Computed values

A Ga_i^{0} center in ordered GaAs0.125Sb0.875 (Amm2, No. 38) (32-atom cell, μ_i = μ_i(pure element)) was studied in r²SCAN (remark: doubtful), where its E_f equals 2.09 eV. Br2INa (P6_3/mmc, No. 194) was studied in PET-OMat-S (machine-learned potential), where its volume per atom equals 39.7 Å³ per atom. AsClTe (P6_3mc, No. 186) was studied in r²SCAN+rVV10, where its electron effective mass equals 0.21 m0. The (100) surface of MgZn2Se3 (I-4m2) (4.0 Å film) was studied in r²SCAN+D3(BJ), where its EA equals 3.18 eV.